Simulation summary

crystal; symmetry; method; surface energy per unit area [J m⁻²]
RhBiSb(100) slab; P21/c; RPBE; 0.54
Ca2Ga2GeO7(10-1) slab; P21; r²SCAN; 1.03